Simulation summary

tetragonal Al$_{2}$SrTe$_{4}$ (space group I422) (-2.25% (001) biaxial strain, out-of-plane dimension fixed) was studied in DFT-PBEsol, where its static ε$_{r}$ equals 12.4.